Task: estimate the transition-state theory on rev-vdW-DF2//r2SCAN+rVV10 result for the reaction WF5* + H2 → WHF4* + HF on amorphous HfO2 with 6.7 OH per nm², carrying the product of O-H* + WF6 → O-WF5* + HF (1.19 nm² cell, gas at 10 Pa) (remark: not checked against measurements; one patch of a glass that a learned potential made; the precursor's own reaction is doubtful).
Answer: log10 of the net rate per site in s⁻¹ at 150 °C, ignoring competing reactions -16.9, log10 of the net rate per site in s⁻¹ at 250 °C, ignoring competing reactions -13.3, log10 of the net rate per site in s⁻¹ at 350 °C, ignoring competing reactions -10.8 and log10 of the net rate per site in s⁻¹ at 450 °C, ignoring competing reactions -9.0

Q: What does transition-state theory on rev-vdW-DF2//r2SCAN+rVV10 give for the reaction Ru(PhEt)(Et-chd) → Ru(Et-chd)* + PhEt* (Ru(PhEt)(Et-chd) = (1-ethyl-1,4-cyclohexadiene)(ethylbenzene)ruthenium) at a full inhibitor layer of butanethiol (bound by BuSH → C4H9S* + ½ H2; 6.1 per nm²), less one molecule per cell, on clean (111) facet of Cu (1.48 nm² cell, gas at 10 Pa) (remark: not checked against measurements; a surface atom is drawn up, over an unknown barrier; from a constrained structure, not a true saddle; the final products' energy is unknown; the inhibitors move aside, over an unknown barrier; with estimated vibrations)?
A: The log10 of the net rate per site in s⁻¹ at 150 °C, ignoring competing reactions is -34.3, the log10 of the net rate per site in s⁻¹ at 250 °C, ignoring competing reactions is -28.0 and the log10 of the net rate per site in s⁻¹ at 350 °C, ignoring competing reactions is -23.6.

Task: estimate the transition-state theory on HSE06-D3(BJ)//r2SCAN+rVV10 result for the reaction O-[C3H9Si]* + Co(iPr-amd)2 → O-Co(iPr-amd)* + [C3H9Si]iPr-amd (Co(iPr-amd)2 = bis(N,N'-diisopropylacetamidinato)cobalt) at a full inhibitor layer of (dimethylamino)trimethylsilane (bound by SiMe3(NMe2) + H* → SiC3H9* + C2H7N; 2.8 per nm²) on amorphous SiO2 with 4.1 OH per 100 Å² of surface (1.45 nm² cell, gas at 10 Pa) (remark: not checked against measurements; a higher saddle may lie on the way; from a constrained structure, not a true saddle; its electronic state is in doubt; one patch of a glass that a learned potential made; the slab has a lower form; with estimated vibrations).
Answer: log10 of the net rate per site in s⁻¹ at 150 °C, ignoring competing reactions -35.7, log10 of the net rate per site in s⁻¹ at 250 °C, ignoring competing reactions -30.4 and log10 of the net rate per site in s⁻¹ at 350 °C, ignoring competing reactions -26.8

Task: estimate the transition-state theory on optB88-vdW//r2SCAN+rVV10 result for the reaction [C5H14NSi]* + NiCp2 → C5H5* + [C5H14NSi]Ni(C5H5)* (NiCp2 = bis(cyclopentadienyl)nickel) at a full inhibitor layer of (dimethylamino)trimethylsilane (bound by SiMe3(NMe2) → SiC5H14N* + ½ H2; 1.9 per nm²) on clean (0001) facet of Ru (1.57 nm² cell, gas at 10 Pa) (remark: not checked against measurements; from a constrained structure, not a true saddle; the final products' energy is unknown; with estimated vibrations).
Answer: log10 of the net rate per site in s⁻¹ at 150 °C, ignoring competing reactions -31.7, log10 of the net rate per site in s⁻¹ at 250 °C, ignoring competing reactions -26.1 and log10 of the net rate per site in s⁻¹ at 350 °C, ignoring competing reactions -22.3

Q: What does transition-state theory on rev-vdW-DF2//r2SCAN+rVV10 give for the reaction [C2H5O]* + Ru(chd)(CO)3 → [C2H5O]Ru(chd)(CO)2* + CO (Ru(chd)(CO)3 = tricarbonyl(1,3-cyclohexadiene)ruthenium) at a full inhibitor layer of ethanol (bound by EtOH → C2H5O* + ½ H2; 6.7 per nm²) on clean (100) surface of TiN (1.78 nm² cell, gas at 10 Pa) (remark: not checked against measurements; from a constrained structure, not a true saddle; its electronic state is in doubt; the final products' energy is unknown; with estimated vibrations)?
A: The log10 of the net rate per site in s⁻¹ at 150 °C, ignoring competing reactions is -67.5, the log10 of the net rate per site in s⁻¹ at 250 °C, ignoring competing reactions is -54.9 and the log10 of the net rate per site in s⁻¹ at 350 °C, ignoring competing reactions is -46.4.

Q: What does transition-state theory on r2SCAN+rVV10 give for the reaction MoO2Cl2 → MoO2Cl* + Cl* at a full inhibitor layer of (dimethylamino)trimethylsilane (bound by SiMe3(NMe2) → SiC5H14N* + ½ H2; 2.0 per nm²), less one molecule per cell, on bare W2N(001) isostructural with tetragonal β-Mo2N (1.46 nm² cell, gas at 10 Pa) (remark: not checked against measurements; its electronic state is in doubt; the product can fall back, so it assumes a further step that takes 1 s; the slab has a lower form; with estimated vibrations)?
A: The log10 of the net rate per site in s⁻¹ at 250 °C, ignoring competing reactions is 1.7, the log10 of the net rate per site in s⁻¹ at 400 °C, ignoring competing reactions is 1.5 and the log10 of the net rate per site in s⁻¹ at 550 °C, ignoring competing reactions is 1.4.

Task: estimate the transition-state theory on rev-vdW-DF2//r2SCAN+rVV10 result for the reaction Zr(NMe2)4 → Zr(NMe2)3* + NMe2* (Zr(NMe2)4 = tetrakis(dimethylamido)zirconium) at a full inhibitor layer of aniline (bound by aniline → C6H6N* + ½ H2; 2.7 per nm²) on bare W(110) (1.48 nm² cell, gas at 10 Pa) (remark: not checked against measurements; an unconfirmed saddle; the product can fall back, so it assumes a further step that takes 1 s; with estimated vibrations).
Answer: log10 of the net rate per site in s⁻¹ at 150 °C, ignoring competing reactions -22.4, log10 of the net rate per site in s⁻¹ at 250 °C, ignoring competing reactions -19.4 and log10 of the net rate per site in s⁻¹ at 350 °C, ignoring competing reactions -18.4

Task: estimate the transition-state theory on r2SCAN+rVV10 result for the reaction Ru(acac)3 → Ru(acac)2* + acac* (Ru(acac)3 = tris(acetylacetonato)ruthenium) on clean distorted cubic-phase TaN(100) (1.54 nm² cell, gas at 10 Pa) (remark: this method missed its lab check on sticking probabilities; a structure isn't fully relaxed; crowded by its periodic images; from a constrained structure, not a true saddle; its electronic state is in doubt; the adsorbed molecule has a nearly broken bond; the ideal slab's distortion is peculiar to this cell; with estimated vibrations).
Answer: log10 of the net rate per site in s⁻¹ at 150 °C, ignoring competing reactions 3.9, log10 of the net rate per site in s⁻¹ at 250 °C, ignoring competing reactions 4.1, log10 of the net rate per site in s⁻¹ at 350 °C, ignoring competing reactions 4.0 and log10 of the net rate per site in s⁻¹ at 450 °C, ignoring competing reactions 4.0

Q: What does transition-state theory on HSE06-D3(BJ)//r2SCAN+rVV10 give for the reaction O-H* + MoCl5 → O-MoCl4* + HCl at a full inhibitor layer of phenylphosphonic acid (bound by PhPO3H2 + OH* → PC6H6O3* + H2O; 3.6 per nm²), less one molecule per cell, on amorphous Al2O3 with 7.2 OH per 100 Å² of surface (1.11 nm² cell, gas at 10 Pa) (remark: not checked against measurements; one patch of a glass that a learned potential made; the slab has a lower form; with estimated vibrations)?
A: The log10 of the net rate per site in s⁻¹ at 250 °C, ignoring competing reactions is -2.9, the log10 of the net rate per site in s⁻¹ at 400 °C, ignoring competing reactions is -2.8 and the log10 of the net rate per site in s⁻¹ at 550 °C, ignoring competing reactions is -2.6.

Task: estimate the transition-state theory on r2SCAN+rVV10 result for the reaction N-H* + Cu(hfac)2 → N-Cu(hfac)* + Hhfac (Cu(hfac)2 = bis(hexafluoroacetylacetonato)copper) on a-Si3N4 with an areal density of 4.3 per nm² for NH2 and 4.3 per nm² for NH (2.33 nm² cell, gas at 10 Pa) (remark: this method missed its lab check on sticking probabilities; a lower, reacted state exists; an unconfirmed saddle; its edge-sharing tetrahedra may be unusually reactive; one patch of a glass that a learned potential made; the saddle may be that of another motion; the slab has a lower form; with estimated vibrations).
Answer: log10 of the net rate per site in s⁻¹ at 150 °C, ignoring competing reactions -5.3, log10 of the net rate per site in s⁻¹ at 250 °C, ignoring competing reactions -1.4, log10 of the net rate per site in s⁻¹ at 350 °C, ignoring competing reactions -0.9 and log10 of the net rate per site in s⁻¹ at 450 °C, ignoring competing reactions -1.1

Q: What does transition-state theory on rev-vdW-DF2//r2SCAN+rVV10 give for the reaction O-H* + Hf(NMe2)4 → O-Hf(NMe2)3* + HNMe2 (Hf(NMe2)4 = tetrakis(dimethylamido)hafnium) at a full inhibitor layer of aniline (bound by aniline + OH* → C6H6N* + H2O; 3.3 per nm²), less one molecule per cell, on hydroxylated (0001) surface of hexagonal La2O3 with 10.0 OH groups per nm² (1.20 nm² cell, gas at 10 Pa) (remark: not checked against measurements; the slab has a lower form; the surface has many forms, and lower ones may exist; with estimated vibrations)?
A: The log10 of the net rate per site in s⁻¹ at 150 °C, ignoring competing reactions is -12.0, the log10 of the net rate per site in s⁻¹ at 250 °C, ignoring competing reactions is -10.8 and the log10 of the net rate per site in s⁻¹ at 350 °C, ignoring competing reactions is -10.1.

Q: What does transition-state theory on r2SCAN+rVV10 give for the reaction Ge-H* + MoOCl4 → Ge-Cl* + MoHOCl3 on 2×1 reconstruction of the Si0.5Ge0.5 (100) surface terminated with one hydrogen per dimerized atom (1.22 nm² cell, gas at 10 Pa) (remark: this method missed its lab check on sticking probabilities; an electron probably moves on adsorption; one random arrangement of the alloy; with estimated vibrations)?
A: The log10 of the net rate per site in s⁻¹ at 150 °C, ignoring competing reactions is -1.2, the log10 of the net rate per site in s⁻¹ at 250 °C, ignoring competing reactions is -1.1, the log10 of the net rate per site in s⁻¹ at 350 °C, ignoring competing reactions is -1.0 and the log10 of the net rate per site in s⁻¹ at 450 °C, ignoring competing reactions is -0.9.

Q: What does transition-state theory on rev-vdW-DF2//r2SCAN+rVV10 give for the reaction MoF6 → MoF4* + F* + F* at a full inhibitor layer of trimethoxy(propyl)silane (bound by Si(nPr)(OMe)3 → SiC5H13O2* + CH2O* + ½ H2; 2.0 per nm²) on bare Mo(110) (1.54 nm² cell, gas at 10 Pa) (remark: not checked against measurements; from a constrained structure, not a true saddle; the adsorbed precursor is ionized, so this holds only at about one per cell; the inhibitors move aside, over an unknown barrier; the rate leaves out the wait in a deeper state, so may be far too fast; the top may be a constrained point on the way into the layer; with estimated vibrations)?
A: The log10 of the net rate per site in s⁻¹ at 250 °C, ignoring competing reactions is 4.2, the log10 of the net rate per site in s⁻¹ at 400 °C, ignoring competing reactions is 4.1 and the log10 of the net rate per site in s⁻¹ at 550 °C, ignoring competing reactions is 3.8.

Q: What does transition-state theory on HSE06-D3(BJ)//r2SCAN+rVV10 give for the reaction MoOCl4 → MoOCl3* + Cl* (opening one of the surface's Si-Si bonds) on Si(100)-(2×1), with one H on each dimer atom (1.18 nm² cell, gas at 10 Pa) (remark: r2SCAN+rVV10 missed its lab check on sticking probabilities; a higher saddle may lie on the way; a spin crossing wasn't calculated; an electron probably moves on adsorption; an unconfirmed saddle; from a constrained structure, not a true saddle; its electronic state is in doubt; the path was followed in a higher electronic state)?
A: The log10 of the net rate per site in s⁻¹ at 150 °C, ignoring competing reactions is 1.4, the log10 of the net rate per site in s⁻¹ at 250 °C, ignoring competing reactions is 1.2, the log10 of the net rate per site in s⁻¹ at 350 °C, ignoring competing reactions is 1.1 and the log10 of the net rate per site in s⁻¹ at 450 °C, ignoring competing reactions is 1.0.

Task: estimate the transition-state theory on rev-vdW-DF2//r2SCAN+rVV10 result for the reaction MoO2Cl2 → MoO2Cl* + Cl* at a full inhibitor layer of bis(dimethylamino)dimethylsilane (bound by SiMe2(NMe2)2 → SiC4H12N* + C2H6N*; 1.3 per nm²), less one molecule per cell, on bare C54-TiSi2(001) (1.57 nm² cell, gas at 10 Pa) (remark: not checked against measurements; an upper limit; its electronic state is in doubt; other bonds change too; the slab has a lower form; with estimated vibrations).
Answer: log10 of the net rate per site in s⁻¹ at 250 °C, ignoring competing reactions 4.2, log10 of the net rate per site in s⁻¹ at 400 °C, ignoring competing reactions 4.2 and log10 of the net rate per site in s⁻¹ at 550 °C, ignoring competing reactions 4.1